Computed values

At the ωB97M-V//ωB97X-D3(BJ) level, gaseous RuCl3(NH2) (name: amidotrichlororuthenium) shows a change in the cation's energy on relaxing from the neutral's geometry of -0.15 eV. At the r2SCAN+rVV10 with spin–orbit coupling level, substitutional Ti on the Zr site in freestanding 1T-ZrS2 monolayer (remark: such values missed their lab check) shows a transition level above valence band (+2/0) of -0.33 eV, a transition level below conduction band (+2/0) of 1.82 eV, a transition level relative to the vacuum level (+2/0) of -7.09 eV, a transition level above valence band (0/-1) of 1.50 eV, a transition level below conduction band (0/-1) of -0.01 eV and a transition level relative to the vacuum level (0/-1) of -5.25 eV. At the r2SCAN+rVV10 level, a substrate-free HfO2 film 8 cation layers thick, cut parallel to the (100) plane of the tetragonal P42/nmc crystal (indexed on a 3.6 × 3.6 × 5.2 Å cell, with 3 H2O taken up on each face per 37 Å² cell) (remark: not checked against measurements; it may have no barrier to the lower form; some molecules are loosely bound and turn easily; sensitive to the arrangement of H; only metastable; the k-mesh can miss a band edge) shows an electron affinity (from the bulk band edge, mean of both faces) of 1.38 eV. According to HSE06 hybrid DFT, an O vacancy with added 2 F near the interface of orthorhombic Hf0.5Zr0.5O2(100) on amorphous SiO2 (0.7 Å into the orthorhombic Hf0.5Zr0.5O2 from interface 1) (remark: one site in one model; shallow levels aren't counted) has a stable charge across the gap of orthorhombic Hf0.5Zr0.5O2 of 0.00 e. At the RPBE level, Al_Ru at the Σ5 (310)[001] STGB of CsCl-type RuAl (one antisite atom per 0.84 nm²) (remark: not checked against measurements) shows a Rice-Wang change in the work of separation per antisite atom (negative if embrittling) (antisite atom at its most stable site on either fracture surface) of -0.97 eV. According to r2SCAN on HSE06 geometries, silicon on the aluminum site in sapphire (Al2O3) (charge 0, spin 1/2, about C3 symmetry, nucleus: Al with 6 O at 1.92 Å, 2.81 Å from the atom with the most spin) (remark: this charge is never the stable one; the isotropic part lacks core polarization) has an isotropic ²⁷Al hyperfine coupling a of -11.2 MHz and an axial ²⁷Al hyperfine coupling b (A∥ = a + 2b) of 0.72 MHz. According to CCSD(T)//ωB97X-D3(BJ), the gas-phase dissociative ionization e⁻ + IrCl3Br → IrCl2Br + Cl⁺ + 2 e⁻ (remark: not checked against measurements; a ground state's spin is unsure) has a thermochemical threshold energy at 0 K of 15.00 eV. According to a collision-limit estimate on CCSD(T)//PBE0-D3(BJ), the gas-phase reaction Ni(CO)3(PF3) → Ni(CO)2(PF3) + CO (remark: not checked against measurements; the program warned about an electronic state) has a log10 of an upper bound on the high-pressure rate constant in s⁻¹ (200 °C) of 3.7, a log10 of an upper bound on the high-pressure rate constant in s⁻¹ (300 °C) of 6.3 and a log10 of an upper bound on the high-pressure rate constant in s⁻¹ (400 °C) of 8.2. According to transition-state theory with Eckart tunneling on PW6B95-D3(BJ)//ωB97X-D3(BJ), the gas-phase reaction between GeCl2 and atomic H yielding GeCl and HCl by abstraction (remark: overstated, as the saddle lies below the reactants; the pair may be trapped as a complex) has a log10 of the rate constant in cm³ molecule⁻¹ s⁻¹ (100 °C, high-pressure limit) of -8.9, a log10 of the rate constant in cm³ molecule⁻¹ s⁻¹ (200 °C, high-pressure limit) of -9.1, a log10 of the rate constant in cm³ molecule⁻¹ s⁻¹ (300 °C, high-pressure limit) of -9.3 and a log10 of the rate constant in cm³ molecule⁻¹ s⁻¹ (400 °C, high-pressure limit) of -9.4. According to HSE06 on r2SCAN geometries, an O atom (bonded to 1 In and 3 Zn; 2.61 Å from the defect) at an O vacancy holding two H (charge +2; as one H on metal and a hydroxyl; the missing O was bonded to 2 In, 1 Ga and 1 Zn; nearest metals Ga at 1.9 Å, Zn at 2.1 Å, In at 2.3 Å, In at 2.5 Å and Zn at 3.3 Å) in melt-quenched amorphous InGaZnO4 (quench rate 3 K/ps) (remark: such values missed their lab check; a learned potential made the glass) has a quadrupole coupling C_Q of ¹⁷O of -2.21 MHz. According to PBE0-D3(BJ), gaseous ZnCl(Me-amd) (Me-amd: N,N'-dimethylacetamidinato) has a dipole moment of 5.52 D, a HOMO energy of -6.21 eV, a theoretical HOMO-LUMO gap of 5.71 eV, a zero-point energy of 347.0 kJ/mol, a standard entropy at 298 K of 442 J/(mol K) and a harmonic wavenumber of the strongest infrared band of 1592 cm-1. At the rev-vdW-DF2 level, the reaction CH3C(CH2)CH2* → tmm* + H* on Mo/N-terminated β-Mo2N(001) (tmm: trimethylenemethane) (remark: this method missed its lab check) shows an activation barrier from the adsorbed reactant of 0.27 eV. At the optB88-vdW//rev-vdW-DF2 level, the surface step Ir(CH2CHCHCH2)* + O* → Ir* + CH2CHCHCH2O* on the Ir(211) surface (remark: the same calculation in rev-vdW-DF2 missed its lab check; the saddle is only one stage's, and another may be higher; a much lower path may exist; DFT didn't follow the whole path) shows an activation barrier from the separately adsorbed reactants of 2.82 eV. At the ωB97M-V//ωB97X-D3(BJ) level, dissociative electron attachment to gas-phase CF3CF=CH2 forming CH2CFCF2⁻ + F (parent molecule: 2,3,3,3-tetrafluoropropene) (remark: not checked against measurements) shows a thermochemical threshold energy at 0 K of 3.82 eV. According to DFT (PBEsol), MnP-type NiSi (remark: not checked against measurements) has a squared Drude plasma energy (along a) of 31.9 eV², a squared Drude plasma energy (along b) of 29.9 eV² and a squared Drude plasma energy (along c) of 23.9 eV². According to optB88-vdW//rev-vdW-DF2, the decomposition of surface-bound N2O to surface-bound NO and nitrogen adatom on Ru(0001) (remark: the same calculation in rev-vdW-DF2 missed its lab check) has an activation barrier from the adsorbed reactant of 0.07 eV and an energy of the transition state relative to the gas-phase reactant of -1.15 eV. At the PBE0-D3(BJ) level, the gas-phase reaction Mn(acac)2 → Mn(acac) + acac (acac: acetylacetonato) shows a Mn-O distance to the leaving ligand in the reactant of 2.023 Å, a total Wiberg-Mayer bond order to the leaving ligand of 0.56, a Bader charge on the leaving ligand in the reactant of -0.77 e and an electronic dissociation energy to unrelaxed fragments of 498 kJ/mol. At the r2SCAN+rVV10 with HSE06 band edges level, arsenic on the germanium site in rhombohedral GeTe (with the pure elements as reservoirs) (remark: not checked against measurements) shows a formation energy with Fermi level in mid gap of 0.63 eV and a most stable charge with Fermi level in mid gap of 1 e. At the HSE06 hybrid DFT level, a Ga dangling bond (backed by three N) with added H near the interface of SiO2 on the polar faces of GaN (0.7 Å into the GaN from interface 1, the Ga face, (0001), of GaN against SiO2) (remark: one site in one model; shallow levels aren't counted; a lower structure may be missing; the passivant doesn't stay bonded at the defect; the defect moves or rebonds away from this site; its depth differs with its charge) shows a stable charge with the Fermi level at the VBM of GaN of 2 e and a stable charge with the Fermi level at the CBM of GaN of 0.00 e. At the scalar-relativistic r2SCAN level, a free pair of neutral chromium and bromine atoms (lowest electronic state found, the interaction energy over the bare nuclei's repulsion) (remark: not checked against measurements) shows a screening function (0.25 Å apart) of 0.183, a screening function (0.3 Å apart) of 0.144, a screening function (0.35 Å apart) of 0.116, a screening function (0.4 Å apart) of 0.0900, a screening function (0.45 Å apart) of 0.0709 and a screening function (0.5 Å apart) of 0.0570. At the PBEsol on rescaled r2SCAN geometries level, a free-standing 1.64 nm diameter [100] nanowire of CoSi2 (Fm-3m) (90 atoms per repeat, as Co30Si60) (remark: not checked against measurements; partly reconstructed from the ideal cut) shows an excess energy over the bulk crystal (0 K) of 0.425 eV/atom and an excess energy per nominal surface area (0 K) of 2.24 J/m². According to transition-state theory on optB88-vdW//r2SCAN+rVV10, the reaction O-H* + HfCl4 → O-HfCl3* + HCl at a full inhibitor layer of ethanol (bound by EtOH + OH* → C2H5O* + H2O; 4.1 per nm²), less one molecule per cell, on amorphous TiO2 surface bearing 4.1 OH groups per nm² (1.46 nm² cell, gas at 10 Pa) (remark: not checked against measurements; from a constrained structure, not a true saddle; one patch of a glass that a learned potential made; the products lie above the transition state; with estimated vibrations) has a Arrhenius activation energy of the reaction from the adsorbed state (250 °C) of 0.76 eV, a log10 of the rate constant of the reaction from the adsorbed state in s⁻¹ (250 °C) of 5.8 and a log10 of the reaction probability per collision (250 °C) of 0.0. According to r2SCAN+rVV10, the tetragonal (P42/nmc) phase of Hf0.5Zr0.5O2 doped with Al on 6.25% of cation sites, with 1.56% of the O sites vacant for charge compensation (clamped to the polar phase's (001) plane at 0% biaxial strain, in its own lowest orientation, one quasi-random Hf15Zr15Al2O63 cell) (remark: this method missed its lab check; the tetragonal cell is distorted, and is tetragonal only on average; functionals disagree widely; the atoms moved further after the cell was relaxed, which leaves some stress) has a mean static permittivity (at fixed strain) of 41.8, a static permittivity normal to the film (at fixed strain, with its fourfold axis in the film's plane) of 49.9, a lowest principal static permittivity (at fixed strain) of 18.4, a middle principal static permittivity (at fixed strain) of 44.5 and a highest principal static permittivity (at fixed strain) of 62.5. According to ωB97M-V/SMD//B3LYP-D4 with 12 explicit outer waters, the aqueous [Ru(C3H3O4)(H2O)4]²⁺ ion (octahedral, doublet, ligand bound by 2 carboxyl O, protonated at carboxyl O; ligand, in any protonation state: malonate) has a total intrinsic atomic orbital charge on the outer waters of 0.83 e.